First-principles data

## interstitial titanium within the layer of free-standing single-layer 2H-WS2
r2SCAN+rVV10 + SOC results
remark: the same atoms are lower as another defect; such values missed their lab check
(0/+1) donor level above the valence band: 0.01 eV
(0/+1) donor level below the conduction band: 1.70 eV
Fermi-level position of the +1/0 charge-state transition, with the vacuum level as zero: -5.71 eV
(−1/0) acceptor level above the valence band: 1.31 eV
(−1/0) acceptor level below the conduction band: 0.41 eV
Fermi-level position of the 0/-1 charge-state transition, with the vacuum level as zero: -4.42 eV

## formation of MoI* and NH2* from Mo(NH2)I* on the Mo/N-terminated (001) facet of β-phase Mo2N
harmonic transition-state theory on rev-vdW-DF2 results
remark: this method missed its lab check on barriers
log10 k_b (s⁻¹ per site, unit coverages) at 300 °C: 9.4

## Hf(NEt2)4 adsorbed on amorphous Al2O3 with 7.2 OH per nm², coverage 0.45 per nm², reacted: HfC16H41N4 (with H from the surface, on O)
ωB97M-V//r2SCAN+rVV10 results
remark: not checked against measurements; one small patch, and a learned potential made the glass; the surface is metastable, as it has a lower form; other products may be lower
reaction energy for chemisorption from the gas, with reaction at the surface (negative = exothermic): -2.61 eV

## amorphous In-Ga oxide (In:Ga = 1:5), Ga atom (bonded to 4 O; 3.92 Å from the defect) at an O vacancy holding one H (charge +1; as H on metal; the missing O was bonded to 3 Ga; nearest metals Ga at 2.0 Å, Ga at 2.2 Å, Ga at 2.7 Å, Ga at 3.0 Å and Ga at 3.3 Å)
LAK on r2SCAN geometries results
remark: such values missed their lab check; a learned potential made the glass; includes a lasting rearrangement of the glass
⁷¹Ga C_Q: 19.1 MHz

## gaseous Al(CH3)2F
PBE0-D3(BJ) results
Al-C coordination bond length, from central Al to ligand C: 1.941 angstrom
Al-F coordination bond length, from central Al to ligand F: 1.66 angstrom
IAO charge on the central Al: 1.38 e
Bader charge on the central Al: 2.37 e

## nickel adatom on copper (100)
transition-state theory on r2SCAN+rVV10 results
remark: this method missed its lab check on barriers; the prefactor is assumed, and may be tenfold off
atomic exchange rate per path, adatom with surface atom, at 25 °C: 0.045 s⁻¹
atomic exchange rate per path, adatom with surface atom, at 100 °C: 28 s⁻¹
atomic exchange rate per path, adatom with surface atom, at 250 °C: 43000 s⁻¹
atomic exchange rate per path, adatom with surface atom, at 400 °C: 2.5e+06 s⁻¹

## HCl adsorbed on the Al/Co-terminated CoAl(110) surface
r2SCAN+rVV10//rev-vdW-DF2 results
remark: the same calculation in rev-vdW-DF2 missed its lab check on binding energies; the slab's lower magnetic state isn't used
free energy of adsorption with harmonic vibrational contributions at 200 °C and 10 Pa: 0.68 eV
free energy of adsorption with harmonic vibrational contributions at 300 °C and 10 Pa: 0.87 eV
free energy of adsorption with harmonic vibrational contributions at 400 °C and 10 Pa: 1.06 eV

## bare amorphous HfO2, surface Hf atom (bonded to 6 O; 2.1 Å below the surface's top heavy atom)
PBEsol ΔSCF on r2SCAN+rVV10 geometries results
remark: its lab check passed, but had no case like this; one small patch, and a learned potential made the glass; its calibration, in a metal, may not carry over; less sure for a transition metal in a compound
Hf 4f7/2 binding energy (referenced to the vacuum level, calibrated to one measured line): 21.79 eV

## TiN(001)/m-HfO2(010)/TiN(001) stack, Ti atom (bonded to 6 N at 2.07 to 2.17 Å; bonded to the added N; in the electrode's outer plane) at interstitial N (2.1 Å into the monoclinic HfO2(010) from the electrode's outer plane) in a stack
r²SCAN results
remark: one small model of the interface; the stack has a lower, rebuilt form; includes a wider rearrangement of the stack; atoms move off their sites
ground-state net Bader charge on the titanium atom: 1.92 e

## CaPb (space group P4/mmm), r2SCAN structure
r2SCAN + SOC + Boltzmann transport with a constant relaxation time results
remark: the same calculation in r2SCAN missed its lab check on Hall coefficients for a constant mean free path; the lattice has imaginary phonons at 295 K in one or more functionals; the mean Hall coefficient's sign depends on the scattering that is assumed; so anisotropic that a polycrystal's value can lie far from the mean
ordinary Hall coefficient for B ∥ a and ω_cτ ≪ 1 at 295 K (R_H < 0 for electrons): -2.91 ×10⁻¹⁰ m³/C
low-field ordinary Hall coefficient R_H at 295 K for B ∥ c: -0.864 ×10⁻¹⁰ m³/C
orientationally averaged weak-field ordinary Hall coefficient at 295 K: -2.23 ×10⁻¹⁰ m³/C

## H-passivated Si0.25Ge0.75(001)-2×1, except at the reaction site, pseudomorphic to Si with −3.0% in-plane strain, reaction Cl* + H* → HCl(g) (recombinative desorption) at the two atoms of one dimer (Si-Cl and Si-H), 2.36 nm² cell
HSE06-D3(BJ)//r2SCAN+rVV10 results
remark: r2SCAN+rVV10 missed its lab check on barriers; no saddle was found; one random arrangement of the alloy
reaction barrier: 2.98 eV

## isolated neutral H–Ba atom pair, lowest electronic state found, the interaction energy over the bare nuclei's repulsion
scalar-relativistic r2SCAN results
remark: not checked against measurements
interatomic screening function at 0.25 Å separation: 0.231
interatomic screening function at 0.3 Å separation: 0.187
interatomic screening function at 0.35 Å separation: 0.153
interatomic screening function at 0.4 Å separation: 0.127
interatomic screening function at 0.45 Å separation: 0.108
interatomic screening function at 0.5 Å separation: 0.0925

## missing oxygen atom in amorphous In-Ga-Zn oxide with In, Ga and Zn in the atomic ratio 1:1:2, 162-atom sample no. 3
DD-PBE0 + transition-state theory with r2SCAN prefactors results
remark: a learned potential made the glass; not checked against measurements
log₁₀ D_q (cm² s⁻¹), q = +2, at 100 °C: -21.3
log₁₀ D_q (cm² s⁻¹), q = +2, at 200 °C: -16.7
log₁₀ D_q (cm² s⁻¹), q = +2, at 300 °C: -13.7
log₁₀ D_q (cm² s⁻¹), q = +2, at 400 °C: -11.7

## amorphous oxide of In and Zn in the atomic ratio 2:1, O atom (bonded to 4 In; 2.46 Å from the defect) at an O vacancy holding two H (charge +2; as one H on metal and a hydroxyl; the missing O was bonded to 4 In; nearest metals In at 2.1 Å, In at 2.2 Å, In at 2.7 Å, In at 3.1 Å and In at 3.5 Å)
LAK on r2SCAN geometries results
remark: such values missed their lab check; a learned potential made the glass
oxygen-17 quadrupolar coupling C_Q: -1.97 MHz

## Al(CH3CH(CH2)CH3)2Br* → Al(CH3CH(CH2)CH3)2* + Br* on the Al-terminated Al3Ta(110) surface
harmonic transition-state theory on rev-vdW-DF2 results
remark: this method missed its lab check on barriers
log10(k_1/s⁻¹), forward step, T = 200 °C: 10.1
log10(k_1/s⁻¹), forward step, T = 300 °C: 10.6
log10(k_1/s⁻¹), forward step, T = 400 °C: 10.9
log10 k_b (s⁻¹ per site, unit coverages) at 300 °C: 11.4
log10 γ at 300 °C, γ = reaction probability per gas-surface collision: 0.0

## Σ7 (321)[-111] symmetric tilt grain boundary in bcc V
r²SCAN results
remark: this method missed its lab check
grain-boundary energy γ_GB: 0.973 J/m^2
areal excess volume: -0.02 angstrom

## reaction of adsorbed H2 with adsorbed F to give adsorbed HF and adsorbed H on the Al-terminated (110) surface of Al3Ti
rev-vdW-DF2 results
remark: not checked against measurements
reaction energy relative to isolated adsorbed species, without coadsorbate interactions: 1.14 eV

## compacted amorphous SiO2, one H2 molecule, at one cell's bottleneck, in a ring of 6 Si and 6 O atoms, centred 1.82 Å from the nearest atom of the undisturbed glass, closest contact H to O 2.25 Å
r2SCAN+rVV10 results
remark: not checked against measurements; the glass is a bond-switching model
E_a for permeation (highest transition state on the easiest route through the glass vs. the free gas): 0.69 eV
migration barrier from the lowest-energy site to the highest saddle point on the most favorable path through the glass: 0.79 eV
zero-point vibrational energy correction to the permeation barrier height: 0.16 eV

## the reaction Al(CH3CH(CH2)CH3)F* → Al(CH3CH(CH2)CH3)* + F* on Al/Ir-terminated IrAl(110)
harmonic transition-state theory on RPBE//rev-vdW-DF2 results
log10(k_1/s⁻¹), forward step, T = 200 °C: 4.7
log10(k_1/s⁻¹), forward step, T = 300 °C: 6.2
log10(k_1/s⁻¹), forward step, T = 400 °C: 7.2
log10 k_b (s⁻¹ per site, unit coverages) at 300 °C: 11.3

## m-ZrO2 (-101) slab in vacuum (P21/c, 8 cation layers), with 2 H2O taken up on each face per 35 Å² cell
r2SCAN on r2SCAN+rVV10 geometries results
remark: not checked against measurements; sensitive to the arrangement of H
absolute value of the vacuum-level discontinuity across the film: 0.00 eV

## Mo(cyclo[C(CHCH3)CHCHCHCHCH]) adsorbed on Mo(110)
rev-vdW-DF2 results
shortest bond from adsorbate Mo to surface Mo: 2.39 angstrom
shortest adsorbate-to-substrate C–Mo bond distance: 2.17 angstrom
shortest adsorbate-to-substrate H–Mo bond distance: 2.04 angstrom
internal C-H bond length of the adsorbate: 1.16 angstrom
longest C–C bond in the adsorbed species: 1.51 angstrom
internal Mo-C bond length of the adsorbate: 2.46 angstrom

## gaseous MoO2, name: molybdenum dioxide
r2SCAN-D4//ωB97X-D3(BJ) results
adiabatic ionization potential: 8.65 eV

## one Ni atom on free-standing graphene with a six-atom hole (one ring) whose 6 rim atoms each carry one H
r2SCAN+rVV10 results
remark: not checked against measurements
E_b for penetration through the sheet, from the landing site: 0.87 eV

## gaseous Se(SH)2
PBE0-D3(BJ) results
molecular dipole: 0.04 D
ε_HOMO: -7.25 eV
theoretical HOMO/LUMO gap, ΔE_H-L: 5.51 eV
zero-point vibrational energy (ZPVE): 51.5 kJ/mol
S°(298 K): 313 J/(mol K)
harmonic wavenumber of the strongest infrared band: 385 cm-1